When Sb on Si's site next to interstitial C in diamond cubic Si in Fd-3m (charge +1, Cs symmetry, atom: the defect's C, with 3 Si as neighbours) is calculated with r²SCAN, the on-site force constant along the stiffest axis (all other atoms fixed) is 35.4 eV/Å², the on-site IFC (intermediate axis, other atoms fixed) is 30.7 eV/Å² and the minimum principal value of the onsite force-constant tensor Φ_ii (all other atoms clamped) is 1.51 eV/Å².
We ran r²SCAN on the O–P complex (O(C)–P(Si)) in 4H-SiC (4H polytype, charge +1, Cs symmetry, atom: the defect's O, with 3 Si as neighbours) and found that its on-site force constant along the stiffest axis (all other atoms fixed) is 17.7 eV/Å², its on-site IFC (intermediate axis, other atoms fixed) is 16.7 eV/Å² and its minimum principal value of the onsite force-constant tensor Φ_ii (all other atoms clamped) is 11.1 eV/Å².
We ran r²SCAN on the Al–Si complex (Al(Hf)–Si(Hf)) in HfO2 in Pca2_1 (charge -3, C1 symmetry, atom: the defect's Al, with 6 O as neighbours) and found that its on-site force constant along the stiffest axis (all other atoms fixed) is 26.7 eV/Å², its on-site IFC (intermediate axis, other atoms fixed) is 13.5 eV/Å² and its minimum principal value of the onsite force-constant tensor Φ_ii (all other atoms clamped) is 10.6 eV/Å².
When a vacancy of O next to interstitial H in alpha-Al2O3 in R-3c (charge -3, C1 symmetry, atom: the defect's H, with 2 Al as neighbours) is calculated with r²SCAN, the on-site force constant along the stiffest axis (all other atoms fixed) is 13.9 eV/Å², the on-site IFC (intermediate axis, other atoms fixed) is 8.28 eV/Å², the minimum principal value of the onsite force-constant tensor Φ_ii (all other atoms clamped) is 3.40 eV/Å² and the E_ZP(H) − E_ZP(D) in the harmonic approximation is 78 meV.
We ran r²SCAN on interstitial C in β-Si3N4 (charge +2, Cs symmetry, atom: the defect's C, with 2 N and 2 Si as neighbours) (remark: the structure may be metastable in r2SCAN) and found that its on-site force constant along the stiffest axis (all other atoms fixed) is 42.9 eV/Å², its on-site IFC (intermediate axis, other atoms fixed) is 35.2 eV/Å² and its minimum principal value of the onsite force-constant tensor Φ_ii (all other atoms clamped) is 12.6 eV/Å².
We ran r²SCAN on C on Si's site next to interstitial Li in α-quartz SiO2 in P3221 (charge 0, C1 symmetry, atom: the defect's C, with 3 O as neighbours) and found that its on-site force constant along the stiffest axis (all other atoms fixed) is 50.5 eV/Å², its on-site IFC (intermediate axis, other atoms fixed) is 38.2 eV/Å² and its minimum principal value of the onsite force-constant tensor Φ_ii (all other atoms clamped) is 22.1 eV/Å².